Simulation summary

WCoAs [#129], in the unit cell of MnCoAs
functional: PBE
DOS near E_F (about ±0.2 eV): 0.792 states/eV per atom
DOS spin polarization near E_F: 8.20 %
maximum spin magnetic moment on a single atom: 0.284 Bohr magnetons

ordered AlAs0.5Sb0.5 [#160], [1-100]–[0001] shear strain: +1.5%
functional: LDA
remark: without LO-TO splitting
top zone-centre optical mode: 361 1/cm

SnSiO4 [Pmn21]
functional: rigid-ion Morse (force field)
mean atomic volume: 10 Å³/atom

ordered Al0.75In0.25N [#221]
functional: PBEsol+D3(BJ)
electron effective mass m*: 0.36 mₑ

V3Ti2Ge3 [P63/mcm], on the lattice of Hf3Ti2Ge3
functional: revTPSS
computed E_g: 0.0 eV

MoSeTe [P-6m2], -2% biaxial strain in the (0001) plane
functional: LDA
elastic strain energy: 11.27 meV/atom
mean in-plane stress σ_∥ (positive = tensile): -4.310 GPa

Pb3Ga5 [#21]
functional: LDA
formation energy from the elements: 0.1 eV/atom

ScGaAl2O6 [#164]
functional: PBEsol
formation energy from the elements: -2.9 eV/atom

NaAsSeTe [#160]
functional: HSE06@PBE
computed E_g: 1.4 eV

CsCl-type AgSc
functional: PBE
remark: without LO-TO splitting
top zone-centre optical mode: 158 1/cm

YSc2In2N5 [#71], biaxially strained by +1.6% in the (001) plane, cell otherwise fixed
functional: PBE
lowest Γ-point phonon frequency excluding acoustic modes (imaginary reported as negative): 85.29 1/cm

TiSiO4 [#216], in the unit cell of GeSiO4
functional: PBEsol
remark: doubtful
compression modulus: 162 GPa

HfO2 [P42/nmc], +2% biaxial strain in the (001) plane
functional: optB88-vdW
elastic strain energy: 15.44 meV/atom
mean in-plane stress σ_∥ (positive = tensile): 10.99 GPa

As, 2D form
functional: HSE06
computed E_g: 0.8 eV

ordered Mg0.5Cd0.5S [#166], under uniaxial strain of -0.8% in the [11-20] direction
functional: PBE
computed E_g^dir: 1.563 eV

La2NiSiO6 [#123]
functional: LDA
remark: doubtful: it includes the strain energy of another functional's geometry
formation energy from the elements: -3.0 eV/atom

Li4AgBr5 [#166]
functional: PET-MAD-S 1.6 (machine-learned potential)
Voigt–Reuss–Hill shear modulus: 17.45 GPa
polycrystalline Young's modulus (Hill): 44.05 GPa
second-order elastic constant C11: 53.26 GPa
second-order elastic constant C12: 18.20 GPa
second-order elastic constant C13: 19.53 GPa
second-order elastic constant C33: 56.82 GPa

SnSSe [#160]
functional: LDA
mean atomic volume: 22 Å³/atom

delta′-NbN, starting prototype: NiAs
functional: PW91
remark: doubtful: it includes the strain energy of another functional's geometry
relative energy vs. the P63/mmc polymorph: 131.1 meV/atom

ZnSe
functional: B3PW91
computed E_g: 2.6 eV
measured: band gap 2.82 eV

ordered Sn0.5Ge2Si0.5N4 [#12], (010) biaxial strain, ε = +1.2%
functional: PET-OMAD-S (machine-learned potential)
elastic strain energy: 4.959 meV/atom
mean in-plane stress σ_∥ (positive = tensile): 6.244 GPa

ordered Hf0.5Zr0.5C [#227]
functional: RPBE
DOS near E_F (about ±0.4 eV): 0.152 states/eV per atom

ordered W0.5Mo0.5Se2 [#51], (001) biaxial strain, ε = -0.5%
functional: PBE+D3(BJ)
mean atomic volume: 20 Å³/atom

H2MnO2, 2D form, in-plane strain: +2%, biaxial
functional: PBEsol
IP: 1.8 eV

La2CoAlO6 [P4/mmm]
functional: PBEsol
total magnetic moment per atom: 0.1 μ_B/atom

NbW [#221]
functional: PBE
mean atomic volume: 17 Å³/atom

SnSi2 [#225]
functional: GFN1-xTB (tight binding)
relative energy vs. the I-4m2 polymorph: 666.2 meV/atom

ordered Sn1.5Ge1.5N4 [#174]
functional: HSE06@PBE
computed E_g^dir: 2.013 eV

H12CuSnN2O6 [#2], (100) biaxial strain, ε = -3%
functional: PBEsol+D3(BJ)
total magnetic moment per atom: 0.0 μ_B/atom

CsCl-type LiAg [Pm-3m]
functional: MACE-MPA-0 (machine-learned potential)
formation energy from the elements: -0.2 eV/atom

AgH2AlCO5 [#74]
functional: MACE-MPA-0 (machine-learned potential)
mean atomic volume: 11 Å³/atom

Ag2Cu2Al [#160]
functional: BLYP
remark: doubtful: the k-mesh, or the interpolation on it, may be too coarse
DOS near E_F (about ±0.2 eV): 0.281 states/eV per atom